Simulation summary

Task: estimate the HSE06 result for B on N's site in h-BN (P63/mmc) (at the measured lattice, charge +1, spin 1/2, about C1 symmetry, nucleus: N with 3 B at 1.44 to 1.47 Å, 2.81 Å from the atom with the most spin) (remark: the state is in doubt).
Answer: a_iso(¹⁴N) 9.02 MHz, ¹⁴N anisotropic hyperfine constant b (A∥ = a + 2b) 2.47 MHz, e²Qq/h (¹⁴N) -0.46 MHz, EFG asymmetry (Vxx − Vyy)/Vzz 0.71, Voronoi spin population of the atom 0.036 electrons and atomic s spin population ρs (PAW sphere) 0.003 electrons

Q: What does PBEsol on HSE06 geometries give for the complex formed by an Al-site vacancy and a substitutional Ga impurity at the Al site in wurtzite aluminium nitride (P6_3mc, hexagonal) (charge -1, spin 1, about C1 symmetry, nucleus: N with 3 Al at 1.80 to 1.82 Å, 3.45 Å from the atom with the most spin)?
A: The a_iso(¹⁴N) is 3.21 MHz, the ¹⁴N anisotropic hyperfine constant b (A∥ = a + 2b) is 4.08 MHz, the e²Qq/h (¹⁴N) is 0.94 MHz and the Voronoi spin population of the atom is 0.186 electrons.

Task: estimate the r2SCAN on HSE06 geometries result for a substitutional Pd impurity at the Si site in β-trisilicon tetranitride (charge -1, spin 3/2, about Cs symmetry, nucleus: N with 3 Si at 1.72 to 1.73 Å, 4.49 Å from the atom with the most spin) (remark: the ground state is unsure; in a test radical the isotropic part was over 25% off the all-electron value).
Answer: a_iso(¹⁴N) 1.96 MHz and ¹⁴N anisotropic hyperfine constant b (A∥ = a + 2b) 0.53 MHz

Q: What does PBEsol on HSE06 geometries give for the complex formed by a substitutional Zn impurity at the Ga site and a substitutional Ca impurity at the Ga site in hexagonal gallium mononitride (charge -1, spin 1/2, about Cs symmetry, nucleus: N with 4 Ga at 1.93 to 1.96 Å, 2.9 Å from the atom with the most spin, mean of 2 alike)?
A: The a_iso(¹⁴N) is 2.00 MHz, the ¹⁴N anisotropic hyperfine constant b (A∥ = a + 2b) is 2.46 MHz, the e²Qq/h (¹⁴N) is 0.26 MHz and the Voronoi spin population of the atom is 0.045 electrons.